## clean W(110), ordered monolayer of the alcohol C10H5F17O (R-OH → RO* + ½ H2, R = 1H,1H,2H,2H-perfluorodecyl), 3.54 molecules per nm², 1 per cell
rev-vdW-DF2 results
remark: not checked against measurements
ΔE_rxn per molecule (vs uncoated surface + gas, negative if favourable): -2.18 eV
monolayer formation energy per unit area from the uncoated surface and the gas (negative if favourable): -7.7 eV/nm²
bare-substrate work function: 5.07 eV

## bare MgO(100), ordered monolayer of the carboxylic acid C9H18O2 (R-COOH → RCOO* + H*, R = octyl, H* on a surface anion), 3.79 molecules per nm², 1 per cell
BEEF-vdW on rev-vdW-DF2 geometries results
remark: not checked against measurements
ΔE_rxn per molecule (vs uncoated surface + gas, negative if favourable): -1.69 eV

## bare RuO2(110), ordered monolayer of C6H6O (R-OH → RO* + H*, R = phenyl, H* on a surface anion), 5.1 molecules per nm², 2 per cell
BEEF-vdW on rev-vdW-DF2 geometries results
remark: not checked against measurements; r2SCAN+rVV10's magnetism here may be an artefact; without spin, though the layer may be magnetic
ΔE_rxn per molecule (vs uncoated surface + gas, negative if favourable): -1.16 eV

## clean Cu(110), ordered monolayer of the carboxylic acid C13H26O2 (R-COOH → RCOO* + ½ H2, R = dodecyl), 3.72 molecules per nm², 1 per cell
BEEF-vdW on rev-vdW-DF2 geometries results
remark: not checked against measurements; a thicker slab binds a little more weakly
ΔE_rxn per molecule (vs uncoated surface + gas, negative if favourable): -1.75 eV

## clean (110) facet of RuAl, ordered monolayer of the carboxylic acid C8H8O2 (R-COOH → RCOO* + ½ H2, R = benzyl), 3.19 molecules per nm², 2 per cell
optB88-vdW on rev-vdW-DF2 geometries results
remark: not checked against measurements; r2SCAN+rVV10's magnetism here may be an artefact; a ring has leant over, and binds through its carbons
ΔE_rxn per molecule (vs uncoated surface + gas, negative if favourable): -2.06 eV

## bare rutile SnO2(110), ordered monolayer of the sulfonic acid C6H6O3S (R-SO3H → RSO3* + H*, R = phenyl, H* on a surface anion), 4.66 molecules per nm², 2 per cell
optB88-vdW on rev-vdW-DF2 geometries results
remark: not checked against measurements; sensitive to the slab's thickness; not every molecule is bonded to the surface
ΔE_rxn per molecule (vs uncoated surface + gas, negative if favourable): -2.48 eV

## bare hexagonal La2O3(0001), ordered monolayer of the thiol C6H6S (R-SH → RS* + H*, R = phenyl, H* on a surface anion), 4.99 molecules per nm², 2 per cell
rev-vdW-DF2 results
remark: not checked against measurements; includes a rearrangement of the surface
ΔE_rxn per molecule (vs uncoated surface + gas, negative if favourable): -1.31 eV
monolayer formation energy per unit area from the uncoated surface and the gas (negative if favourable): -6.6 eV/nm²

## bare tetragonal SrTiO3(001), SrO-ended, ordered monolayer of the sulfonic acid C8H18O3S (R-SO3H → RSO3* + H*, R = octyl, H* on a surface anion), 3.3 molecules per nm², 1 per cell
BEEF-vdW on rev-vdW-DF2 geometries results
remark: not checked against measurements
ΔE_rxn per molecule (vs uncoated surface + gas, negative if favourable): -3.27 eV

## H-passivated diamond(111) surface, with every outermost C atom capped by one H, ordered monolayer of the alkene C6H12 (C-H* + R-CH=CH2 → C-CH2CH2R*, R = butyl), 5.21 molecules per nm², 2 per cell
optB88-vdW on rev-vdW-DF2 geometries results
remark: not checked against measurements
ΔE_rxn per molecule (vs uncoated surface + gas, negative if favourable): -0.75 eV

## uncoated beta-Mo2N(001), ordered monolayer of the carboxylic acid C13H26O2 (R-COOH → RCOO* + ½ H2, R = dodecyl), 3.69 molecules per nm², 2 per cell
rev-vdW-DF2 results
remark: not checked against measurements; r2SCAN+rVV10's magnetism here may be an artefact; the uncoated surface has a lower, rebuilt form
ΔE_rxn per molecule (vs uncoated surface + gas, negative if favourable): -3.25 eV
monolayer formation energy per unit area from the uncoated surface and the gas (negative if favourable): -12.0 eV/nm²

## clean Pt(111), ordered monolayer of the alcohol C8H18O (R-OH → RO* + ½ H2, R = octyl), 5 molecules per nm², 1 per cell
r²SCAN+rVV10 on rev-vdW-DF2 geometries results
remark: not checked against measurements
ΔE_rxn per molecule (vs uncoated surface + gas, negative if favourable): -0.30 eV
bare-substrate work function: 5.84 eV

## clean Au(111), ordered monolayer of the alcohol C12H26O (R-OH → RO* + ½ H2, R = dodecyl), 4.58 molecules per nm², 1 per cell
optB88-vdW on rev-vdW-DF2 geometries results
remark: not checked against measurements; without the herringbone reconstruction
ΔE_rxn per molecule (vs uncoated surface + gas, negative if favourable): -0.59 eV

## clean Al(111), ordered monolayer of the carboxylic acid C8H8O2 (R-COOH → RCOO* + ½ H2, R = benzyl), 3.63 molecules per nm², 1 per cell
BEEF-vdW on rev-vdW-DF2 geometries results
remark: not checked against measurements; a thicker slab binds a little more weakly
ΔE_rxn per molecule (vs uncoated surface + gas, negative if favourable): -2.02 eV

## rutile TiO2, clean (110) surface, ordered monolayer of the carboxylic acid C3H6O2 (R-COOH → RCOO* + H*, R = ethyl, H* on a surface anion), 5.23 molecules per nm², 2 per cell
r²SCAN+rVV10 on rev-vdW-DF2 geometries results
remark: not checked against measurements; sensitive to the slab's thickness; not every molecule is bonded to the surface; protons moved, so the layer isn't quite the equation's product
ΔE_rxn per molecule (vs uncoated surface + gas, negative if favourable): -1.59 eV

## bare (1-102) surface of α-Al2O3, ordered monolayer of the sulfonic acid C10H5F17O3S (R-SO3H → RSO3* + H*, R = 1H,1H,2H,2H-perfluorodecyl, H* on a surface anion), 2.05 molecules per nm², 1 per cell
optB88-vdW on rev-vdW-DF2 geometries results
remark: not checked against measurements
ΔE_rxn per molecule (vs uncoated surface + gas, negative if favourable): -4.62 eV

## bare Ag(111), ordered monolayer of the phosphonic acid C12H27O3P (R-PO(OH)2 → RPO3* + H2, R = dodecyl), 3.97 molecules per nm², 2 per cell
optB88-vdW on rev-vdW-DF2 geometries results
remark: not checked against measurements
ΔE_rxn per molecule (vs uncoated surface + gas, negative if favourable): -1.19 eV